Computed values

At the HSE06 ΔSCF on r2SCAN geometries level, an In atom (with a share of the trapped electrons; neighbours O at 2.07, 2.09 and 2.21 Å; nearest metal Zn at 2.63 Å; 1.83 Å from the defect) at an O vacancy holding one H (charge -1; as H on metal; the missing O was bonded to 2 In, 1 Ga and 1 Zn; nearest metals Zn at 1.8 Å, In at 1.8 Å, Ga at 1.9 Å, In at 2.7 Å and Ga at 3.3 Å) in non-crystalline InGaZnO4 formed by cooling at 270 kelvin per picosecond (remark: not checked against measurements; a learned potential made the glass; it may ionize in a larger cell; metals trap two of the electrons, and in HSE06 such forms are almost never as stable as charge +1; includes a lasting rearrangement of the glass; without the cell's charged background, about 0.2 eV higher per unit of positive charge) shows an In 3d BE shift vs. mean In BE of the defect-free film of -1.01 eV.